monoclinic hafnium oxide in P2$_{1}$/c, substitutional technetium impurity at the hafnium site, total magnetization (μB): 1 for q = -4, 0 for q = -5 by HISS (remark: one charge is never the lowest (negative U); such barriers missed their lab check, and real ones can be far lower) -> classical capture barrier from the configuration-coordinate curves (electron capture at charge -4) 0.02 eV, Marcus capture barrier (electron capture at charge -4) 0.02 eV
the Σ55 (756)[11-2] symmetric tilt grain boundary in fcc Al by r2SCAN (remark: this method missed its lab check) -> grain boundary energy 0.548 J/m², excess volume per area 0.33 Å
anatase TiO2 with 6 Ti replaced by Ge in a supercell of 8 formula units, one quasi-random realization, no residual stress by PBEsol (remark: the same calculation in r2SCAN+rVV10 missed its lab check; these methods wrongly put other TiO2 phases below rutile) -> energy relative to the rutile phase 110.3 meV per formula unit
gas-phase dissociative ionization e⁻ + LaCl2(OMe) → LaCl(OMe) + Cl⁺ + 2 e⁻ by CCSD(T)//ωB97X-D3(BJ) (remark: not checked against measurements) -> thermochemical threshold energy at 0 K 18.17 eV
gas-phase dissociative ionization e⁻ + nBuNH2 → CH3CH2CH2CH2NH⁺ (rearranged) + H + 2 e⁻, parent molecule: butylamine by PBE0-D3(BJ)//ωB97X-D3(BJ) -> thermochemical threshold energy at 0 K 9.24 eV
Si(111), with one H on each top Si atom, etch step (*Si)GeCl3 + HCl(g) → *SiH + GeCl4(g) (HCl breaking the last Ge-Si back bond), 1.15 nm² cell by RPBE//r²SCAN+rVV10 (remark: r2SCAN+rVV10 missed its lab check on barriers) -> activation barrier (from the adsorbed state) 2.49 eV, transition-state energy (relative to the separated reactants) 2.53 eV, reverse barrier (from the adsorbed products) 2.68 eV, overall barrier (largest rise from any state to a later one, desorption included) 2.53 eV
ionizing collision of an electron with a free SiH(OSiH3) molecule producing Si(OSiH3) + H⁺ + 2e by r²SCAN-D4//ωB97X-D3(BJ) (remark: not checked against measurements) -> thermochemical threshold energy at 0 K 16.61 eV
Si28B24N54C8H10 model of amorphous SiBCN with 8 at.% hydrogen, reaction B-C + HF → B-F + H-C of one molecule with one B-C bond, one 1.59 Å B-C bond singled out for a low TS, attacked B center bearing 2 N and 1 C, outgoing C attached to 3 B and 1 Si with its other bonds 99°, 116° and 126° from the one that breaks by r²SCAN+rVV10 (remark: this method missed its lab check on reaction energies; the glass is a bond-switching model; this glass's gap and easiest reactions may be those of defects) -> free energy of reaction (each gas at 1 bar, 25 °C) -1.47 eV, free energy of reaction (each gas at 1 bar, 400 °C) -0.86 eV, free energy of reaction (each gas at 1 bar, 900 °C) -0.07 eV